First-principles data

Fe₄Se₃Te (#25) by DFT (PBEsol) -> lattice constant a 3.800 Å, lattice constant b 4.907 Å, lattice constant c 6.590 Å, density 7.944 g/cm³, mean distance to the nearest neighbour 2.444 Å, shortest distance from Fe to its first shell of neighbours 2.383 Å
WMoO₆ (#123), at 10 gigapascals by DFT (PBE) -> lattice constant a 3.768 Å, lattice constant c 7.535 Å, density 5.832 g/cm³, mean distance to the nearest neighbour 1.882 Å, shortest distance from Mo to its first shell of neighbours 1.879 Å, longest distance from Mo to its first shell of neighbours 1.884 Å
AlB₃N₂P₂ (#156), -2.4% biaxial strain parallel to (0001) by r²SCAN+D3(BJ) -> lattice constant a 2.541 Å, lattice constant c 14.78 Å, density 3.002 g/cm³, mean distance to the nearest neighbour 1.811 Å, shortest distance from P to its first shell of neighbours 2.016 Å, longest distance from P to its first shell of neighbours 2.048 Å
AgCu₄Al₅ (#12) by DFT (PBE) -> lattice constant a 12.35 Å, lattice constant b 4.115 Å, lattice constant c 7.103 Å, density 5.533 g/cm³, mean distance to the nearest neighbour 2.506 Å, β of the conventional cell 124.3 °
Ta₂InSnS₄ (#187) by DFT (PBEsol) -> lattice constant a 3.285 Å, lattice constant c 34.92 Å, density 7.365 g/cm³, mean distance to the nearest neighbour 2.540 Å, shortest distance from Sn to its first shell of neighbours 2.777 Å, longest distance from Sn to its first shell of neighbours 2.801 Å
CdSiO3 (C2/m), -4.5% biaxial strain in the (100) plane by DFT (PBE) -> lattice constant a 16.92 Å, lattice constant b 2.860 Å, lattice constant c 5.801 Å, density 4.459 g/cm³, mean distance to the nearest neighbour 1.745 Å, shortest distance from Cd to its first shell of neighbours 2.165 Å [measured: unstrained CdSiO3 (P21/c): density 4.928 g/cm³]
WReSe₄ (#187) by PBE+D3(BJ) -> lattice constant a 3.261 Å, lattice constant c 12.69 Å, density 9.747 g/cm³, mean distance to the nearest neighbour 2.528 Å
NaTlIn₂C₂ (#187) by DFT (PBEsol) -> lattice constant a 3.720 Å, lattice constant c 9.896 Å, density 6.736 g/cm³, mean distance to the nearest neighbour 2.502 Å